Crystal & System & Theory & Remark & Result \\
\hline
Si-N cleavage reaction in the SiN_x wet etch by aqueous H$_{3}$PO$_{4}$ (model cluster SiF$_{3}$-NHSiH$_{3}$) & 4 added explicit waters, c(etchant) = 1 mol/L, along the associative path & ωB97M-V/C-PCM//B3LYP-D4 & this method missed its lab check & Gibbs energy of the fourth intermediate relative to the separated reactants (adduct, 25 °C) -26.4 kJ/mol; Gibbs energy of the fifth transition state relative to the separated reactants (Si-N breaks, 25 °C) 18.0 kJ/mol; Gibbs energy of the product complex relative to the separated reactants (25 °C) -42.9 kJ/mol \\
OH⁻ attack on the Si-O bond of the SiF$_{3}$-OAl(OH)$_{3}$⁻ cluster, a model of Al silicate, in water & 3 added explicit waters, c(etchant) = 1 mol/L, along the associative path & r2SCAN-D4/SMD//B3LYP-D4 & this method missed its lab check; continuum solvation is poor at so high a charge; includes the metal's uptake of water; the metal may hold too few waters; forms with a further bridge, which can be much lower, were left out & Gibbs energy of the fourth intermediate relative to the separated reactants (adduct, 25 °C) 9.5 kJ/mol; Gibbs energy of the fifth intermediate relative to the separated reactants (adduct, 25 °C) -7.9 kJ/mol; Gibbs energy of the sixth transition state relative to the separated reactants (Si-O breaks, 25 °C) 6.9 kJ/mol; Gibbs energy of the product complex relative to the separated reactants (25 °C) -30.3 kJ/mol \\
Ge-Si bond oxidation by H$_{2}$O$_{2}$ + HF in water (SiGe, cluster model GeH(OH)$_{2}$-SiH$_{3}$) & 3 additional explicit water molecules, 1 M preassociated etchant, stepwise oxidation & LC-ωPBE-D3(BJ)/SMD//B3LYP-D4 & this method missed its lab check & Gibbs energy of the fourth intermediate relative to the separated reactants (with the bond broken and nothing in its place, 25 °C) 36.1 kJ/mol; Gibbs energy of the fifth transition state relative to the separated reactants (Ge-O forms, O-O breaks and 3 H transfers, 25 °C) 114.1 kJ/mol; Gibbs energy of the product complex relative to the separated reactants (25 °C) -439.3 kJ/mol \\
scission by HF(aq) with HCl(aq) of the Si–N bond in the Si(NH$_{2}$)$_{2}$(OH)-N(SiH$_{3}$)$_{2}$ cluster model of SiN_x & associative mechanism, 3 additional explicit waters, preformed etchant complex at 1 mol/L & ωB97M-V/C-PCM//B3LYP-D4 & this method missed its lab check & Gibbs energy of the fourth intermediate relative to the separated reactants (adduct, 25 °C) -75.0 kJ/mol; Gibbs energy of the fifth transition state relative to the separated reactants (H transfer, 25 °C) -48.8 kJ/mol; Gibbs energy of the fifth intermediate relative to the separated reactants (adduct, 25 °C) -109.9 kJ/mol; Gibbs energy of the sixth transition state relative to the separated reactants (Si-N breaks, 25 °C) -95.8 kJ/mol; Gibbs energy of the product complex relative to the separated reactants (25 °C) -147.3 kJ/mol \\
F⁻-mediated splitting of SiF$_{3}$-Ge(GeH$_{3}$)$_{3}$ (SiGe model cluster) at its Si–Ge bond under aqueous conditions & 3 added explicit waters, c(etchant) = 1 mol/L, along the associative path & ωB97M-V/C-PCM//B3LYP-D4 & this method missed its lab check & Gibbs energy of the fourth intermediate relative to the separated reactants (with the bond broken and a new group on the center, 25 °C) -16.4 kJ/mol; Gibbs energy of the fifth transition state relative to the separated reactants (H transfer, 25 °C) -15.9 kJ/mol; Gibbs energy of the product complex relative to the separated reactants (25 °C) -110.2 kJ/mol \\
H$_{3}$PO$_{4}$ attack on cyclic SiF$_{2}$O(SiH$_{2}$O) (a molecular model of strained SiO$_{2}$) in aqueous solution with cleavage of the Si–O bond at SiF$_{2}$-O & 3 added explicit waters, c(etchant) = 1 mol/L, along the associative path & ωB97M-V/SMD//B3LYP-D4 & this method missed its lab check & Gibbs energy of the fourth intermediate relative to the separated reactants (adduct, 25 °C) -22.1 kJ/mol; Gibbs energy of the fifth transition state relative to the separated reactants (Si-O breaks, 25 °C) -18.4 kJ/mol; Gibbs energy of the product complex relative to the separated reactants (25 °C) -95.2 kJ/mol \\